| Crystal | System | Theory | Remark | Stable charge state across the a-In₃GaZn₂O₈ band gap [e] |
|---|---|---|---|---|
| near-interface oxygen vacancy in a-HfO₂/a-In₃GaZn₂O₈ | 0.1 Å into the amorphous HfO2 from interface 2, at a site bonded to 2 Hf + 1 Zn | TASK | one site in one model; shallow levels aren't counted; a nearby site is lower; a lower state of another sort isn't counted; a lower structure may be missing | 2 |
| an O vacancy near the interface of amorphous Al2O3 on amorphous In3GaZn2O8 | 3.2 Å into the amorphous Al2O3 from interface 2, at a site bonded to 3 Al | DFT-r2SCAN | one site in one model; shallow levels aren't counted; a nearby site is lower; a lower state of another sort isn't counted; a lower structure may be missing | 2 |